{"formula": "w-ZnS:Mg with Mg at 4.17% of cation sites", "case": "0 GPa, Zn₄₆Mg₂S₄₈ quasirandom supercell, single configuration, one polar domain", "xc": "r2SCAN+rVV10", "remark": "not checked against measurements", "elastic constant C11 [GPa]": 127, "elastic constant C12 [GPa]": 62, "elastic constant C13 [GPa]": 48, "elastic constant C33 [GPa]": 152, "elastic constant C44 [GPa]": 28}
{"formula": "cation-codoped polar orthorhombic Hf₀.₅Zr₀.₅O₂ containing La (9.38% of cation sites) and V (9.38% of cation sites)", "case": "at zero stress, single quasirandom Hf₁₃Zr₁₃La₃V₃O₆₄ supercell without domain walls, tensor axes: 1 long axis, 3 along P (P = 0 in fluorite)", "xc": "r²SCAN", "remark": "not checked against measurements; the polar phase is strongly distorted", "elastic constant C11 [GPa]": 140, "elastic constant C22 [GPa]": 269, "elastic constant C33 [GPa]": 276, "elastic constant C23 [GPa]": 81, "elastic constant C13 [GPa]": 17, "elastic constant C12 [GPa]": 43}